First-principles data

compound; symmetry; theory; calculated bandgap [eV]
K1 Na1 S2 Se1; #36; r2SCAN+rVV10; 1.42